DFT results

SiO2 on Si(001), Si atom (bonded to 3 O at 1.62 to 1.64 Å and 1 Si at 2.48 Å; 1.2 Å from the defect's centre; 2.9 Å into the amorphous SiO2 from the interface) at an O vacancy (charge 0; 3.9 Å into the amorphous SiO2 from the interface) in a stack
functional: r²SCAN ΔSCF on HSE06 geometries
remark: atoms' shifts narrowly missed their lab check; one small model of the interface; the frozen core made Si's shifts 12% too large in test molecules
Si 2p core-level shift (CLS) referenced to the same atom in the defect-free cell: -0.49 eV

diamond cubic Si (Fd-3m), interstitial C next to interstitial N, charge -1, atom: Si with 1 N at 1.74 Å, 1 C at 1.80 Å and 3 Si at 2.31 to 2.45 Å, 1.7 Å from the defect
functional: PBEsol ΔSCF on r²SCAN geometries
remark: such values missed their lab check; one k-point can split like atoms by about 0.3 eV; the frozen core may make Si's shifts 10 to 20% too large
Si 2p BE shift vs. pristine crystal: -0.16 eV

SiO2 on the polar faces of 4H-SiC (model 2), Si atom (bonded to 4 C at 1.78 to 1.94 Å; 1.8 Å from the defect's centre; 1.3 Å into the 4H-SiC from the interface at the C face (000-1) of 4H-SiC) at a C dangling bond (backed by three Si) (charge -1; 0.8 Å into the 4H-SiC from the interface at the C face (000-1) of 4H-SiC) in a stack
functional: PBEsol ΔSCF on HSE06 geometries
remark: atoms' shifts narrowly missed their lab check; one small model of the interface; the frozen core made Si's shifts 12% too large in test molecules
Si 2p binding energy shift with respect to the average in the interior of defect-free 4H-SiC: -0.93 eV
Si 2p initial-state shift with respect to the average binding energy in the interior of the 4H-SiC without the defect: -1.04 eV
Si 2p CLS, final-state part (ref. mean line inside defect-free 4H-SiC): 0.11 eV